DFT results

We ran DFT-r2SCAN on intermetallic BaAg3Au2 (space group #191) and found that its density of states at the Fermi energy is 0.49 per eV per atom.